single Sn adatom on suspended graphene containing a divacancy with its 4 edge atoms alternately replaced by N and O, at the top of the penetration barrier / r2SCAN+rVV10 / shortest Sn-C distance: 2.06 Å / deformation energy of the sheet: 4.45 eV
gaseous SnMe3(NH2)⁻, doublet, anion of: amidotrimethyltin / ωB97X-D3(BJ) (remark: the ion is at best metastable) / shortest Sn-C distance (center to ligand): 2.183 Å / longest Sn-C distance (center to ligand): 2.270 Å / Sn-N distance: 2.214 Å / smallest C-Sn-C angle: 96 degrees / largest C-Sn-C angle: 102 degrees / smallest C-Sn-N angle: 94 degrees